[rVV10] C₁₇H₁₀N₅O₈S₄ (space group P1̄, triclinic): bulk modulus B_0 = 17 GPa
[r2SCAN meta-GGA] SrVAlS₄ (space group P4/nbm, tetragonal): magnetic moment = 0.29 μB/atom
[SevenNet-0 (machine-learned potential)] SrNiPdGe (space group P-6m2): frequency of the lowest Γ-point optical mode (negative values denote imaginary frequencies) = 36.68 cm⁻¹
[MS0] Mn₂N (dimanganese nitride) (space group Pnnm, orthorhombic), ε_biax = -1% in the (001) plane: magnetic moment = 1.55 μB/atom
[GLLB-SC] HfAl₂F₈ (space group C2/m, monoclinic), ε_biax = -1% in the (010) plane (remark: doubtful): orientationally averaged effective hole mass (harmonic average) = 3.553 m0
[revM06] InGa₂BP₄ (space group R3m, rhombohedral): calculated band gap E_g = 2.36 eV
[vdW-DF-cx] Fe₅Hg (space group Cmmm, orthorhombic) (remark: doubtful: it includes the strain energy of another functional's geometry): ΔH_f = 0.19 eV atom⁻¹
[DFT-LDA] PbB2O3F2 (space group P31m): CBM effective mass = 0.98 m0
[evGW0@r2SCAN] cyclododecasulfur (elemental sulfur), ε_biax = +1.5% in the (001) plane: calculated band gap E_g = 3.92 eV; vs experiment: unstrained S (orthorhombic, Fddd): band gap 2.6 eV
[DFT (PBEsol)] LaAlS₃ (space group R3̄c, rhombohedral), uniaxial strain ∥ [11̄00]: +1.5%: atomic volume = 20.0 Å³ per atom
[DFT (PBEsol)] BeAg₂SiTe₃S (space group P1, triclinic): polycrystalline transverse sound velocity = 1.918 km/s, Debye temperature derived from elastic moduli = 219.9 K
[r2SCAN meta-GGA] Co8Fe4AlSi3 (space group Pm-3m), +3% biaxial strain in the (001) plane: magnetic moment = 1.44 μB/atom
[PET-MAD-S 1.6 (machine-learned potential)] Li₂MgI₄ (space group Imma, orthorhombic): polycrystalline transverse sound velocity = 1.802 km/s, Debye temperature derived from elastic moduli = 190.7 K
[PET-OMat-S (machine-learned potential)] Li₂PbGeS₃Se (space group Cmc2₁, orthorhombic), Cm site ordering, fraction of unlike pairs = 39%: atomic volume = 22.1 Å³ per atom
[r2SCAN meta-GGA] TaNbMn (space group Imma, orthorhombic), spins antiparallel between neighbouring (100) planes: electronic density of states near the Fermi level (within about 0.4 eV) = 0.923 states/eV per atom, largest single-site spin moment (m_max) = 1.705 μB
[HSE06 hybrid DFT] CoNiCu₃ (space group Imm2, orthorhombic) (remark: doubtful: it includes the strain energy of another functional's geometry): ΔH_f = 0.01 eV atom⁻¹